Simulation summary

1. amorphous In-Ga-Zn oxide (In:Ga:Zn = 1:4:1), O atom (neighbours Ga at 1.83 Å (which has 4 O), Ga at 1.96 Å (4 O), Zn at 1.98 Å (4 O); 2.56 Å from the defect) at an O vacancy holding one H (charge +1; as H on metal; the missing O was bonded to 2 Ga and 1 Zn; nearest metals Zn at 1.6 Å, Ga at 1.7 Å, Ga at 3.1 Å, Ga at 3.1 Å and Ga at 3.3 Å): r²SCAN (remark: such values missed their lab check; a learned potential made the glass) ¹⁷O QCC (C_Q) 5.20 MHz, quadrupolar asymmetry parameter η_Q 0.23
2. near-interface Si-O bond (regular, non-defective) in SiO2 on polar-face 4H-SiC, structural model 4, 1.4 Å into the amorphous SiO2 from interface 1, the Si face, (0001), of 4H-SiC against SiO2, total charge 0, reaction: Si-O + H2O → Si-OH + H-O: r2SCAN+rVV10 + transition-state theory with a kT/h prefactor (remark: one path at one site in one model; not checked against measurements) base-10 logarithm of the zero-point-corrected forward rate in s⁻¹ at 125 °C -3.7, base-10 logarithm of the zero-point-corrected forward rate in s⁻¹ at 400 °C 3.3, log10 k_r (s⁻¹, ZPE-corrected, T = 125 °C) 6.6, log10 k_r (s⁻¹, ZPE-corrected, T = 400 °C) 9.4
3. (111)-oriented SrZrO3/BaZrO3 perovskite superlattice, 3 cation planes alternating with 1, at zero stress, P21 space group, pseudo-cubic axes ordered a ≤ b ≤ c: PBEsol on r2SCAN+rVV10 geometries (remark: not checked against measurements) mean Born effective charge Z*_aa of Sr 2.48 e, average Born effective charge of Sr along the b axis 2.54 e, avg. Sr Born effective charge (BEC, cc component) 2.54 e, mean Born effective charge Z*_aa of Ba 2.62 e, average Born effective charge of Ba along the b axis 2.70 e, avg. Ba Born effective charge (BEC, cc component) 2.70 e
4. m-HfO2, pair made of a Nb dopant on a Hf site and a C dopant on an O site, charge +2, spin 1/2, on the O site with 3 Hf at a mean 2.08 Å, about C1 symmetry, nucleus: Nb with 6 O at 1.99 to 2.19 Å and 1 C at 2.02 Å, part of the defect, 2.02 Å from the atom with the most spin: r2SCAN on HSE06 geometries (remark: transition-metal guests' couplings missed their lab check; much of the isotropic part may be the PAW potential's error; the PAW potential put a test molecule's isotropic part far off; the orbital term is left out, and may be large; in a test radical the isotropic part was over 25% off the all-electron value) isotropic hyperfine parameter a(⁹³Nb) 6.19 MHz
5. a single Pt adatom at a B step (with a triangular microfacet) of Ti(0001): transition-state theory on RPBE with PBEsol's prefactor (remark: the same calculation in r2SCAN+rVV10 missed its lab check on barriers) hop frequency per pathway for crossing the descending step at 25 °C 7.4e-10 s⁻¹, hop frequency per pathway for crossing the descending step at 100 °C 1.5e-05 s⁻¹, hop frequency per pathway for crossing the descending step at 250 °C 1.2 s⁻¹, hop frequency per pathway for crossing the descending step at 400 °C 640 s⁻¹
6. hydroxylated β-Ga2O3(010), with 5.8 terminal OH and 5.8 bridging OH per nm², reaction O-H* + AlMe3 → O-AlMe2* + CH4 (first ligand exchange), 1.37 nm² cell: transition-state theory on ωB97M-V//r2SCAN+rVV10 (remark: r2SCAN+rVV10 missed its lab check on barriers) log10 of the rate coefficient in s⁻¹ for crossing the barrier out of the adsorbed state at 100 °C 5.1, log10 of the rate coefficient in s⁻¹ for crossing the barrier out of the adsorbed state at 200 °C 6.8, log10 of the rate coefficient in s⁻¹ for crossing the barrier out of the adsorbed state at 300 °C 7.9, log10 of the rate coefficient in s⁻¹ for crossing the barrier out of the adsorbed state at 400 °C 8.7
7. Cu(111) (clean surface), C atom (bonded to 3 H and N; one of 4 alike) of intact adsorbed Mo(NtBu)2(NMe2)2, 0.67 nm⁻² coverage: r2SCAN on r2SCAN+rVV10 geometries ground-state QTAIM charge of C 0.28 e, final-state partial charge on C from Bader analysis, including the charge of the core hole -0.81 e, gain in QTAIM electron population of the adsorbate due to the core hole (exaggerates the charge transfer) 0.56
8. Al vacancy near the interface of SiO2 on the polar faces of Al0.25Ga0.75N, 0.6 Å into the Al0.25Ga0.75N from interface 1, the metal face, (0001), of Al0.25Ga0.75N against SiO2, at a site bonded to 3 N + 1 O: HISS (remark: one site in one model; the same calculation in HSE06 missed its lab check) energy of the -1/-2 transition level relative to the valence-band edge of Al0.25Ga0.75N 2.56 eV, energy of the -2/-3 transition level relative to the valence-band edge of Al0.25Ga0.75N 3.39 eV
9. pyridine adsorbed on bare tetragonal W2N(001), of the β-Mo2N type, molecularly adsorbed at 0.68 per nm²: r2SCAN+rVV10 (remark: this method missed its lab check; the surface is metastable, as it has a lower form) binding energy to the surface (negative if bound) -3.91 eV
10. Ru(0001) (clean surface), C atom (bonded to 2 H, N and C; one of 6 alike) of intact adsorbed Ta(NtBu)(NEt2)3, 0.63 nm⁻² coverage: PBEsol ΔSCF on r2SCAN+rVV10 geometries (remark: its lab check passed, but had no case like this) C 1s binding energy (referenced to the Fermi level, calibrated to one measured line) 285.48 eV
11. water attack on Ge(OH)3-OH with Ge–O bond rupture under aqueous conditions, associative pathway in pure water, 3 extra explicit H2O: ωB97M-V/C-PCM//B3LYP-D4 (remark: this method missed its lab check; the change with temperature is unreliable) log10 of the Eyring rate constant per bond (s⁻¹) in pure water at 80 °C 1.5, log10 of the Eyring rate constant per bond (s⁻¹) in pure water at 160 °C 1.7
12. tetragonal (P42/nmc) Hf0.5Zr0.5O2:Y,F with Y at a cation-site fraction of 3.12% and F at an anion-site fraction of 1.56%, unstressed, disorder represented by a single Zr16Hf15YO63F quasirandom cell: LDA (remark: the same calculation in r2SCAN+rVV10 missed its lab check) energy above the polar orthorhombic phase (Pca2_1) 37.3 meV per formula unit
13. surface reaction CH2CH(CH)O* + O* ⟶ CHCH(CH)O* + OH* on the Rh(100) slab: harmonic transition-state theory on RPBE//rev-vdW-DF2 log₁₀(k_1/s⁻¹), forward step, per site with θ = 1 for each adsorbed reactant, T = 200 °C 1.8, log₁₀(k_1/s⁻¹), forward step, per site with θ = 1 for each adsorbed reactant, T = 300 °C 3.7, log₁₀(k_1/s⁻¹), forward step, per site with θ = 1 for each adsorbed reactant, T = 400 °C 5.0, log10 of the reverse rate coefficient in s⁻¹ per surface site at 300 °C, for unit coverages of the reacting species 4.1
14. wurtzite ZnO in P63mc, P dopant on an O site, defect charge -1, point group C3v: r²SCAN average P–Zn bond length over 4 bonds to the defect P 2.210 Å, total spin magnetic moment 0 μB
15. a-GaZnO (Ga:Zn = 1:5), Zn atom (neighbours O at 1.89, 1.94 and 2.07 Å; H at 1.66 Å; nearest metal Zn at 2.73 Å; 1.66 Å from the defect) at an O vacancy holding one H (charge +1; as H on metal; the missing O was bonded to 4 Zn; nearest metals Zn at 1.9 Å, Zn at 2.0 Å, Zn at 2.0 Å, Zn at 2.4 Å and Zn at 3.1 Å): r²SCAN (remark: not checked against measurements; a learned potential made the glass; without the cell's charged background, about 0.2 eV higher per unit of positive charge; with the core hole its sign may differ) initial-state chemical shift of the Zn 1s binding energy from its mean in the defect-free film 0.75 eV, initial-state Zn 1s core-level binding energy shift relative to the same atom in the defect-free structure 0.75 eV
16. ferroelectric Pca2_1 Hf0.5Zr0.5O2(001) film sandwiched between O-terminated IrO2(100) electrodes under short-circuit conditions, 10 cation planes thick, ordered alloy, rutile IrO2 strained to fit the film, abrupt single-domain model, polarization counted from cubic fluorite: spin-polarized r2SCAN+rVV10 on geometries relaxed without spin (remark: the same calculation in r2SCAN+rVV10 missed its lab check; includes any change in the interface's bonding) change in electron Schottky barrier height on polarization reversal (P away from minus toward the electrode) 2.02 eV